Calculated properties

- hydrogenated a-SiC containing 42 atom % H (Si40C44H60 supercell), reaction Si-H + NH3 → Si-NH2 + H2 of one molecule with one Si-H bond, at one 1.48 Å bond picked as typical, with the attacked Si bonded to 1 H, 1 C and 2 Si, and the leaving H to 1 Si, at the transition state: r²SCAN+rVV10 (remark: the glass is a bond-switching model; a higher saddle may lie on the way) Bader charge of the attacked Si 0.82 e, Bader charge of the leaving H -0.55 e, Bader charge of the molecule's N -1.50 e, Bader charge of the transferred H 0.41 e
- silicon-rich hydrogenated amorphous silicon nitride (SiN:H) with 13% H (modelled as Si52N56H16), reaction Si-Si + H2O → Si-OH + H-Si of one molecule with one Si-Si bond, at one 2.6 Å bond picked for a low transition state, with the attacked Si bonded to 2 N and 2 Si, and the leaving Si to 1 N and 3 Si at angles of 109°, 112° and 126° to the bond, before the molecule comes: r²SCAN+rVV10 (remark: the glass is a bond-switching model) Bader charge of the attacked Si 1.58 e, Bader charge of the leaving Si 0.91 e
- organosilicate glass (SiCOH) with one methyl group to three Si (modelled as Si30C10O55H30), reaction Si-O + H2 → Si-H + H-O of one molecule with one Si-O bond, at one 1.61 Å bond picked as typical, with the attacked Si bonded to 4 O, and the leaving O to 2 Si at an angle of 142° to the bond, before the molecule comes: r²SCAN+rVV10 (remark: the glass is a bond-switching model) Bader charge of the attacked Si 3.27 e, Bader charge of the leaving O -1.64 e
- non-crystalline SiCN hydrogenated to 39 at.% H (cell formula Si36N22C28H54), reaction Si-C + NH3 → Si-NH2 + H-C of one molecule with one Si-C bond, at one 1.89 Å bond picked for a low product, with the attacked Si bonded to 1 H, 1 N and 2 C, and the leaving C to 1 H and 3 Si at angles of 90°, 110° and 146° to the bond, at the transition state: r²SCAN+rVV10 (remark: the glass is a bond-switching model) Bader charge of the attacked Si 2.82 e, Bader charge of the leaving C -1.93 e, Bader charge of the molecule's N -1.41 e, Bader charge of the transferred H 0.49 e